Relaxed structures from a DFT study of Rh(C2H4)2(acac) adsorbed on Rh(111) precovered with 10.2 H per nm²

They can include metastable forms and reference structures, such as a clean host or a free molecule. Learned potentials proposed many of the starting structures, and made any amorphous part.

A slab (C9H31O2Rh101), relaxed in rev-vdW-DF2 with the first 50 atoms held:
143
Lattice="13.4753 0 0 -6.7377 11.67 0 0 0 27.5" pbc="T T F"
Rh 0 1.556 6
Rh 2.695 1.556 6
Rh 5.39 1.556 6
Rh 8.085 1.556 6
Rh 10.78 1.556 6
Rh -1.347 3.89 6
Rh 1.348 3.89 6
Rh 4.043 3.89 6
Rh 6.738 3.89 6
Rh 9.433 3.89 6
Rh -2.695 6.224 6
Rh 0 6.224 6
Rh 2.695 6.224 6
Rh 5.39 6.224 6
Rh 8.085 6.224 6
Rh -4.043 8.558 6
Rh -1.347 8.558 6
Rh 1.348 8.558 6
Rh 4.043 8.558 6
Rh 6.738 8.558 6
Rh -5.39 10.892 6
Rh -2.695 10.892 6
Rh 0 10.892 6
Rh 2.695 10.892 6
Rh 5.39 10.892 6
Rh 1.348 0.778 8.2
Rh 4.043 0.778 8.2
Rh 6.738 0.778 8.2
Rh 9.433 0.778 8.2
Rh 12.128 0.778 8.2
Rh 0 3.112 8.2
Rh 2.695 3.112 8.2
Rh 5.39 3.112 8.2
Rh 8.085 3.112 8.2
Rh 10.78 3.112 8.2
Rh -1.347 5.446 8.2
Rh 1.348 5.446 8.2
Rh 4.043 5.446 8.2
Rh 6.738 5.446 8.2
Rh 9.433 5.446 8.2
Rh -2.695 7.78 8.2
Rh 0 7.78 8.2
Rh 2.695 7.78 8.2
Rh 5.39 7.78 8.2
Rh 8.085 7.78 8.2
Rh -4.043 10.114 8.2
Rh -1.347 10.114 8.2
Rh 1.348 10.114 8.2
Rh 4.043 10.114 8.2
Rh 6.738 10.114 8.2
Rh -1.353 11.669 10.345
Rh 0.005 0.003 10.375
Rh 2.694 0.015 10.384
Rh 8.086 0.005 10.355
Rh 10.786 0 10.368
Rh -1.341 2.333 10.366
Rh 1.356 2.334 10.378
Rh 4.033 2.341 10.37
Rh 6.715 2.334 10.392
Rh 9.425 2.328 10.364
Rh 0.004 4.665 10.373
Rh 2.701 4.663 10.377
Rh 5.373 4.666 10.368
Rh 8.058 4.654 10.392
Rh 10.778 4.664 10.363
Rh -1.349 6.994 10.372
Rh 1.341 6.996 10.365
Rh 4.037 7.005 10.356
Rh 6.738 7.004 10.357
Rh 9.432 6.997 10.368
Rh -5.387 9.34 10.372
Rh -2.698 9.332 10.37
Rh -0.002 9.326 10.358
Rh 2.694 9.336 10.36
Rh 5.393 9.342 10.375
Rh 5.404 1.501 12.524
Rh 9.419 3.86 12.533
Rh 5.391 6.224 12.507
Rh -2.686 10.896 12.549
Rh 0.028 10.889 12.515
Rh 0.005 1.574 12.598
Rh 8.056 1.57 12.587
Rh 10.765 1.595 12.571
Rh -1.38 3.877 12.576
Rh 1.369 3.892 12.558
Rh 6.712 3.882 12.597
Rh -2.708 6.2 12.605
Rh -0.004 6.22 12.615
Rh 2.705 6.218 12.558
Rh 8.048 6.195 12.569
Rh -4.048 8.548 12.601
Rh -1.339 8.556 12.604
Rh 1.341 8.585 12.57
Rh 4.021 8.562 12.594
Rh 6.737 8.55 12.601
Rh -5.381 10.904 12.594
Rh 2.657 10.89 12.561
Rh 5.381 10.904 12.604
Rh 2.779 1.584 12.712
Rh 4.047 3.941 12.685
H 9.417 0.797 13.532
H 9.388 5.413 13.546
H 5.38 7.811 13.54
H -1.309 10.113 13.531
H 1.345 0.794 13.551
H 12.113 0.805 13.562
H -0.003 3.109 13.559
H -1.369 5.429 13.58
H 1.378 5.448 13.562
H -2.7 7.775 13.569
H 0 7.796 13.579
H 2.696 7.797 13.56
H 8.068 7.757 13.569
H -4.042 10.121 13.555
H 4.011 10.12 13.559
H 6.728 10.124 13.565
O 4.921 1.16 14.527
C 3.686 1.783 14.675
C 3.708 3.252 14.712
O 6.15 3.765 14.672
C 4.839 4.143 14.747
H 0.684 10.935 14.942
H 8.725 3.632 15.097
H 2.79 3.69 15.119
H 5.429 6.184 15.162
Rh 6.724 1.873 15.334
H 3.675 5.872 15.378
C 4.682 5.447 15.494
H 2.77 0.031 15.556
C 2.854 1.109 15.749
H 9.457 2.052 15.698
H 1.845 1.54 15.799
C 8.627 2.759 15.752
C 0.827 11.619 15.787
H 8.604 0.048 16.112
H -1.219 11.465 16.452
H 4.866 5.248 16.566
C 6.503 0.223 16.658
H 3.349 1.256 16.727
C 7.8 2.825 16.884
H 7.258 3.747 17.117
H 6.678 0.518 17.694
H 7.983 2.169 17.738

A slab (C9H31O2Rh101), relaxed in rev-vdW-DF2 with the first 50 atoms held:
143
Lattice="13.4753 0 0 -6.7377 11.67 0 0 0 27.5" pbc="T T F"
Rh 0 1.556 6
Rh 2.695 1.556 6
Rh 5.39 1.556 6
Rh 8.085 1.556 6
Rh 10.78 1.556 6
Rh -1.347 3.89 6
Rh 1.348 3.89 6
Rh 4.043 3.89 6
Rh 6.738 3.89 6
Rh 9.433 3.89 6
Rh -2.695 6.224 6
Rh 0 6.224 6
Rh 2.695 6.224 6
Rh 5.39 6.224 6
Rh 8.085 6.224 6
Rh -4.043 8.558 6
Rh -1.347 8.558 6
Rh 1.348 8.558 6
Rh 4.043 8.558 6
Rh 6.738 8.558 6
Rh -5.39 10.892 6
Rh -2.695 10.892 6
Rh 0 10.892 6
Rh 2.695 10.892 6
Rh 5.39 10.892 6
Rh 1.348 0.778 8.2
Rh 4.043 0.778 8.2
Rh 6.738 0.778 8.2
Rh 9.433 0.778 8.2
Rh 12.128 0.778 8.2
Rh 0 3.112 8.2
Rh 2.695 3.112 8.2
Rh 5.39 3.112 8.2
Rh 8.085 3.112 8.2
Rh 10.78 3.112 8.2
Rh -1.347 5.446 8.2
Rh 1.348 5.446 8.2
Rh 4.043 5.446 8.2
Rh 6.738 5.446 8.2
Rh 9.433 5.446 8.2
Rh -2.695 7.78 8.2
Rh 0 7.78 8.2
Rh 2.695 7.78 8.2
Rh 5.39 7.78 8.2
Rh 8.085 7.78 8.2
Rh -4.043 10.114 8.2
Rh -1.347 10.114 8.2
Rh 1.348 10.114 8.2
Rh 4.043 10.114 8.2
Rh 6.738 10.114 8.2
Rh 4.041 7.005 10.346
Rh 0 0.001 10.367
Rh 2.692 0 10.367
Rh 8.086 0.001 10.358
Rh -1.347 2.332 10.369
Rh 1.344 2.335 10.379
Rh 4.041 2.331 10.365
Rh 6.737 2.333 10.364
Rh 9.433 2.332 10.374
Rh 0.004 4.673 10.386
Rh 2.7 4.66 10.385
Rh 5.389 4.665 10.36
Rh 8.086 4.67 10.368
Rh 10.777 4.667 10.357
Rh -4.042 7.005 10.37
Rh -1.334 6.995 10.371
Rh 1.356 7.01 10.377
Rh 6.742 7.005 10.359
Rh -5.39 9.341 10.367
Rh -2.696 9.337 10.366
Rh 0.021 9.328 10.391
Rh 2.683 9.333 10.38
Rh 5.384 9.335 10.37
Rh -1.35 11.667 10.367
Rh 4.042 11.669 10.371
Rh 2.706 6.2 12.533
Rh 5.359 6.257 12.519
Rh 4.024 8.514 12.542
Rh -1.342 8.554 12.524
Rh 0.002 1.571 12.595
Rh 2.692 1.589 12.561
Rh 5.377 1.586 12.566
Rh 8.066 1.555 12.603
Rh 10.773 1.557 12.606
Rh -1.354 3.93 12.555
Rh 1.361 3.932 12.622
Rh 4.016 3.916 12.599
Rh 6.711 3.89 12.551
Rh 9.433 3.905 12.601
Rh -2.673 6.213 12.559
Rh 0.009 6.25 12.571
Rh 8.061 6.236 12.609
Rh 6.699 8.545 12.572
Rh -4.058 8.564 12.603
Rh -5.397 10.897 12.607
Rh -2.706 10.904 12.602
Rh 0.018 10.885 12.564
Rh 2.654 10.874 12.564
Rh 5.381 10.886 12.594
Rh 1.341 8.55 12.819
H -0.01 3.118 13.516
H 6.698 5.451 13.537
H -2.719 7.742 13.521
H -1.343 10.146 13.513
H 4.031 10.11 13.5
H 1.343 0.818 13.568
H 4.041 0.814 13.562
H 6.733 0.791 13.562
H 9.411 0.776 13.566
H 12.117 0.778 13.572
H 8.056 3.119 13.554
H 10.777 3.134 13.564
H 9.442 5.455 13.563
H 8.046 7.784 13.577
H -4.037 10.119 13.588
H 6.703 10.097 13.57
H 4.507 3.313 14.21
O 0.466 6.51 14.635
C 4.027 4.212 14.81
C 0.634 7.854 14.801
Rh 2.039 5.153 14.944
C 1.92 8.511 14.921
H 4.747 4.996 15.057
H -1.486 8.111 15.232
H 1.828 9.574 15.18
H -0.522 4.333 15.351
C 3.126 7.94 15.513
H -0.487 9.567 15.542
C -0.509 8.471 15.579
H 5.175 8.557 15.662
H 4.017 9.919 15.738
H 2.821 2.682 15.766
O 3.276 6.724 15.798
C 3.244 3.687 15.865
C 0.378 4.052 15.902
H 0.582 2.982 15.953
C 4.189 8.877 16.031
H -0.388 8.156 16.633
C 0.919 4.943 16.837
H 3.472 4.01 16.884
H 0.439 5.908 17.007
H 4.205 8.799 17.13
H 1.567 4.596 17.641

A slab (C9H31O2Rh101), relaxed in rev-vdW-DF2 with the first 50 atoms held:
143
Lattice="13.4753 0 0 -6.7377 11.67 0 0 0 27.5" pbc="T T F"
Rh 0 1.556 6
Rh 2.695 1.556 6
Rh 5.39 1.556 6
Rh 8.085 1.556 6
Rh 10.78 1.556 6
Rh -1.347 3.89 6
Rh 1.348 3.89 6
Rh 4.043 3.89 6
Rh 6.738 3.89 6
Rh 9.433 3.89 6
Rh -2.695 6.224 6
Rh 0 6.224 6
Rh 2.695 6.224 6
Rh 5.39 6.224 6
Rh 8.085 6.224 6
Rh -4.043 8.558 6
Rh -1.347 8.558 6
Rh 1.348 8.558 6
Rh 4.043 8.558 6
Rh 6.738 8.558 6
Rh -5.39 10.892 6
Rh -2.695 10.892 6
Rh 0 10.892 6
Rh 2.695 10.892 6
Rh 5.39 10.892 6
Rh 1.348 0.778 8.2
Rh 4.043 0.778 8.2
Rh 6.738 0.778 8.2
Rh 9.433 0.778 8.2
Rh 12.128 0.778 8.2
Rh 0 3.112 8.2
Rh 2.695 3.112 8.2
Rh 5.39 3.112 8.2
Rh 8.085 3.112 8.2
Rh 10.78 3.112 8.2
Rh -1.347 5.446 8.2
Rh 1.348 5.446 8.2
Rh 4.043 5.446 8.2
Rh 6.738 5.446 8.2
Rh 9.433 5.446 8.2
Rh -2.695 7.78 8.2
Rh 0 7.78 8.2
Rh 2.695 7.78 8.2
Rh 5.39 7.78 8.2
Rh 8.085 7.78 8.2
Rh -4.043 10.114 8.2
Rh -1.347 10.114 8.2
Rh 1.348 10.114 8.2
Rh 4.043 10.114 8.2
Rh 6.738 10.114 8.2
Rh 12.123 2.332 10.35
Rh -2.703 9.34 10.346
Rh 2.69 0.001 10.365
Rh 5.392 0.008 10.364
Rh 8.091 0.005 10.369
Rh 1.348 2.336 10.358
Rh 4.048 2.337 10.361
Rh 6.744 2.34 10.373
Rh 9.433 2.35 10.385
Rh -0.022 4.667 10.4
Rh 2.689 4.665 10.367
Rh 5.396 4.67 10.374
Rh 8.092 4.669 10.377
Rh 10.771 4.673 10.371
Rh -4.039 6.996 10.372
Rh -1.364 6.998 10.364
Rh 1.324 6.987 10.389
Rh 4.042 6.999 10.37
Rh 6.738 6.999 10.375
Rh 0.001 9.337 10.35
Rh 2.696 9.332 10.369
Rh 5.388 9.329 10.371
Rh 8.076 9.333 10.364
Rh 4.04 11.667 10.372
Rh 6.736 11.66 10.366
Rh 0.01 1.577 12.539
Rh 10.785 1.562 12.548
Rh -1.335 3.846 12.538
Rh -4.02 8.56 12.545
Rh -1.348 8.589 12.491
Rh 2.686 1.597 12.563
Rh 5.377 1.556 12.593
Rh 8.093 1.564 12.594
Rh 1.337 3.891 12.572
Rh 4.001 3.881 12.57
Rh 6.755 3.901 12.6
Rh -0.029 6.214 12.595
Rh 2.653 6.2 12.555
Rh 5.384 6.222 12.611
Rh 8.107 6.225 12.554
Rh 1.298 8.539 12.56
Rh 4.025 8.55 12.605
Rh 6.733 8.558 12.61
Rh -5.388 10.89 12.603
Rh -2.676 10.874 12.562
Rh -0.029 10.871 12.568
Rh 2.68 10.885 12.608
Rh 5.386 10.885 12.609
Rh 9.516 3.926 12.718
Rh -2.688 6.28 12.675
H 1.374 0.782 13.522
H 4.041 0.783 13.547
H 12.147 0.784 13.534
H 4.022 5.426 13.548
H 2.634 7.763 13.541
H 8.121 7.787 13.546
H 6.718 0.768 13.55
H 9.428 0.787 13.56
H 5.366 3.11 13.551
H 8.08 3.118 13.558
H 6.753 5.443 13.571
H 5.375 7.773 13.587
H -4.008 10.11 13.556
H 1.301 10.091 13.562
H 4.025 10.114 13.583
H 6.737 10.122 13.588
O -1.824 3.539 14.551
C 10.417 4.167 14.684
C -3.029 5.638 14.713
O -0.586 6.145 14.662
C -1.897 6.529 14.72
H -1.362 8.621 14.953
H 2.007 5.933 15.074
H 9.528 6.084 15.109
H 0.469 1.623 15.155
H -3.072 8.251 15.348
Rh -0.053 4.267 15.398
C -2.044 7.871 15.397
H 9.491 2.426 15.577
H 2.677 4.349 15.736
C 9.568 3.507 15.755
H 8.557 3.936 15.779
C 1.881 5.097 15.77
C 0.683 2.336 15.954
H 1.733 2.384 16.255
H -1.748 7.756 16.456
H 12.123 2.335 16.66
H 10.043 3.672 16.74
C -0.344 2.72 16.825
C 1.067 5.251 16.9
H 0.567 6.205 17.09
H -0.137 3.063 17.84
H 1.228 4.63 17.784

A slab (C9H31O2Rh101), relaxed in rev-vdW-DF2 with the first 50 atoms held:
143
Lattice="13.4753 0 0 -6.7377 11.67 0 0 0 27.5" pbc="T T F"
Rh 0 1.556 6
Rh 2.695 1.556 6
Rh 5.39 1.556 6
Rh 8.085 1.556 6
Rh 10.78 1.556 6
Rh -1.347 3.89 6
Rh 1.348 3.89 6
Rh 4.043 3.89 6
Rh 6.738 3.89 6
Rh 9.433 3.89 6
Rh -2.695 6.224 6
Rh 0 6.224 6
Rh 2.695 6.224 6
Rh 5.39 6.224 6
Rh 8.085 6.224 6
Rh -4.043 8.558 6
Rh -1.347 8.558 6
Rh 1.348 8.558 6
Rh 4.043 8.558 6
Rh 6.738 8.558 6
Rh -5.39 10.892 6
Rh -2.695 10.892 6
Rh 0 10.892 6
Rh 2.695 10.892 6
Rh 5.39 10.892 6
Rh 1.348 0.778 8.2
Rh 4.043 0.778 8.2
Rh 6.738 0.778 8.2
Rh 9.433 0.778 8.2
Rh 12.128 0.778 8.2
Rh 0 3.112 8.2
Rh 2.695 3.112 8.2
Rh 5.39 3.112 8.2
Rh 8.085 3.112 8.2
Rh 10.78 3.112 8.2
Rh -1.347 5.446 8.2
Rh 1.348 5.446 8.2
Rh 4.043 5.446 8.2
Rh 6.738 5.446 8.2
Rh 9.433 5.446 8.2
Rh -2.695 7.78 8.2
Rh 0 7.78 8.2
Rh 2.695 7.78 8.2
Rh 5.39 7.78 8.2
Rh 8.085 7.78 8.2
Rh -4.043 10.114 8.2
Rh -1.347 10.114 8.2
Rh 1.348 10.114 8.2
Rh 4.043 10.114 8.2
Rh 6.738 10.114 8.2
Rh 1.343 2.333 10.343
Rh 2.683 0.004 10.382
Rh 5.381 0.002 10.373
Rh 8.088 0.003 10.359
Rh 10.78 0 10.37
Rh -1.347 2.33 10.373
Rh 4.044 2.346 10.389
Rh 6.738 2.336 10.367
Rh 9.436 2.335 10.368
Rh -0.007 4.672 10.362
Rh 2.697 4.671 10.358
Rh 5.393 4.673 10.361
Rh 8.089 4.668 10.366
Rh 10.775 4.668 10.367
Rh -4.044 7.007 10.366
Rh -1.351 7.003 10.368
Rh 1.344 7.004 10.368
Rh 4.044 7.006 10.362
Rh 6.74 7 10.363
Rh 0 9.336 10.358
Rh 2.696 9.338 10.375
Rh 5.393 9.337 10.367
Rh -5.395 9.361 10.403
Rh -2.699 9.353 10.374
Rh -6.729 11.663 10.386
Rh 0.041 1.588 12.544
Rh 2.702 1.592 12.54
Rh 1.332 3.861 12.518
Rh 2.701 6.211 12.547
Rh -4.038 8.579 12.534
Rh -0.038 10.913 12.531
Rh 5.386 1.549 12.576
Rh 8.038 1.547 12.564
Rh 10.784 1.565 12.601
Rh -1.325 3.878 12.571
Rh 4.036 3.861 12.597
Rh 6.711 3.87 12.553
Rh 9.425 3.888 12.609
Rh -2.699 6.22 12.604
Rh -0.005 6.213 12.609
Rh 5.363 6.206 12.558
Rh 8.079 6.221 12.599
Rh 4.029 8.548 12.601
Rh 6.73 8.55 12.586
Rh -1.355 8.598 12.561
Rh 1.322 8.566 12.605
Rh -2.71 10.911 12.57
Rh 2.672 10.906 12.601
Rh 5.39 10.896 12.579
Rh -5.343 10.95 12.909
H 12.132 0.789 13.526
H 1.361 5.418 13.536
H 6.704 5.436 13.547
H -2.658 7.792 13.526
H 8.063 7.778 13.535
H 9.409 0.781 13.563
H 8.035 3.087 13.559
H 10.8 3.109 13.575
H -1.339 5.429 13.577
H 9.418 5.453 13.586
H -0.021 7.802 13.568
H 2.686 7.766 13.559
H 5.367 7.761 13.563
H 6.649 10.02 13.553
H 1.311 10.133 13.558
H 4.022 10.12 13.559
H 4.367 4.677 14.186
O -3.04 11.237 14.646
C 3.867 3.815 14.812
Rh 4.102 1.615 14.917
C -4.286 10.734 14.867
C -5.475 11.541 15.033
H -0.534 11.547 15.046
H 2.831 4.023 15.085
H -3.466 8.756 15.238
H 7.133 10.955 15.355
C 6.011 0.791 15.617
C 1.183 1.212 15.593
H 6.815 1.528 15.588
H -0.356 2.699 15.595
H 8.262 8.909 15.605
C -4.245 9.424 15.624
H 5.821 3.559 15.725
H 12.496 1.038 15.814
C 4.744 3.399 15.841
O 2.178 1.929 15.869
C -0.157 1.721 16.059
C 5.087 0.756 16.677
H -3.998 9.665 16.675
H 4.369 3.407 16.868
H -2.177 11.497 16.902
H -0.112 1.876 17.149
H 5.149 1.47 17.499

A slab (C9H31O2Rh101), relaxed in rev-vdW-DF2 with the first 50 atoms held:
143
Lattice="13.4753 0 0 -6.7377 11.67 0 0 0 27.5" pbc="T T F"
Rh 0 1.556 6
Rh 2.695 1.556 6
Rh 5.39 1.556 6
Rh 8.085 1.556 6
Rh 10.78 1.556 6
Rh -1.347 3.89 6
Rh 1.348 3.89 6
Rh 4.043 3.89 6
Rh 6.738 3.89 6
Rh 9.433 3.89 6
Rh -2.695 6.224 6
Rh 0 6.224 6
Rh 2.695 6.224 6
Rh 5.39 6.224 6
Rh 8.085 6.224 6
Rh -4.043 8.558 6
Rh -1.347 8.558 6
Rh 1.348 8.558 6
Rh 4.043 8.558 6
Rh 6.738 8.558 6
Rh -5.39 10.892 6
Rh -2.695 10.892 6
Rh 0 10.892 6
Rh 2.695 10.892 6
Rh 5.39 10.892 6
Rh 1.348 0.778 8.2
Rh 4.043 0.778 8.2
Rh 6.738 0.778 8.2
Rh 9.433 0.778 8.2
Rh 12.128 0.778 8.2
Rh 0 3.112 8.2
Rh 2.695 3.112 8.2
Rh 5.39 3.112 8.2
Rh 8.085 3.112 8.2
Rh 10.78 3.112 8.2
Rh -1.347 5.446 8.2
Rh 1.348 5.446 8.2
Rh 4.043 5.446 8.2
Rh 6.738 5.446 8.2
Rh 9.433 5.446 8.2
Rh -2.695 7.78 8.2
Rh 0 7.78 8.2
Rh 2.695 7.78 8.2
Rh 5.39 7.78 8.2
Rh 8.085 7.78 8.2
Rh -4.043 10.114 8.2
Rh -1.347 10.114 8.2
Rh 1.348 10.114 8.2
Rh 4.043 10.114 8.2
Rh 6.738 10.114 8.2
Rh 0.001 0 10.366
Rh 2.695 0 10.369
Rh 5.388 0.001 10.372
Rh 8.082 0.002 10.364
Rh 10.781 0 10.364
Rh 1.348 2.333 10.365
Rh 4.043 2.333 10.368
Rh 6.737 2.334 10.37
Rh 9.429 2.333 10.365
Rh 12.126 2.332 10.364
Rh 0 4.667 10.356
Rh 2.696 4.668 10.367
Rh 5.391 4.668 10.367
Rh 8.084 4.669 10.373
Rh 10.776 4.67 10.359
Rh -4.045 7.004 10.37
Rh -1.35 7.005 10.355
Rh 1.349 7.001 10.365
Rh 4.045 7 10.366
Rh 6.739 7.001 10.367
Rh -5.39 9.337 10.37
Rh -2.699 9.341 10.366
Rh -0.001 9.338 10.363
Rh 2.696 9.337 10.355
Rh 5.393 9.337 10.36
Rh -1.371 3.908 12.543
Rh -0.007 6.202 12.545
Rh 4.053 8.582 12.541
Rh 2.69 10.863 12.542
Rh 0.01 1.553 12.574
Rh 2.668 1.554 12.573
Rh 5.381 1.591 12.579
Rh 8.083 1.555 12.604
Rh 10.779 1.574 12.574
Rh 1.33 3.924 12.57
Rh 4.052 3.885 12.575
Rh 6.706 3.882 12.578
Rh 9.468 3.882 12.567
Rh -2.67 6.233 12.554
Rh 2.672 6.223 12.578
Rh 5.378 6.244 12.576
Rh 8.081 6.237 12.607
Rh -4.028 8.548 12.575
Rh -1.367 8.54 12.561
Rh 1.356 8.588 12.574
Rh 6.696 8.552 12.575
Rh -5.402 10.923 12.58
Rh -2.708 10.89 12.608
Rh 0.021 10.88 12.572
Rh 5.365 10.879 12.574
H 9.44 0.769 13.549
H -0.01 3.131 13.541
H 2.678 3.126 13.546
H 9.443 5.43 13.537
H 0.005 7.795 13.519
H 2.699 7.796 13.547
H -1.339 10.092 13.55
H 4.022 0.796 13.56
H 6.733 0.783 13.558
H 12.126 0.782 13.55
H 8.092 3.112 13.551
H 4.023 5.449 13.555
H 6.718 5.459 13.561
H 8.079 7.775 13.565
H -4.043 10.12 13.568
H 6.698 10.116 13.557
H -0.267 5.99 15.059
H -2.178 7.634 15.238
H 1.94 9.516 15.486
H -1.383 4.633 15.624
C -1.204 5.711 15.568
H 0.529 10.565 15.63
C -2.269 6.626 15.662
H -3.293 6.28 15.818
C 1.301 10.04 16.216
O -0.079 8.16 16.52
H 1.903 10.773 16.765
C 0.645 9.033 17.122
Rh -1.121 6.67 17.444
H -1.49 3.973 17.692
H 9.944 5.439 17.82
C -1.531 4.813 18.389
C -2.668 5.63 18.461
C 0.856 9.111 18.509
H 1.503 9.913 18.859
H -0.847 4.749 19.238
O -0.468 7.266 19.279
H -2.88 6.2 19.369
C 0.317 8.263 19.486
C 0.655 8.493 20.936
H 1.312 9.357 21.08
H 1.141 7.594 21.343
H -0.274 8.642 21.507
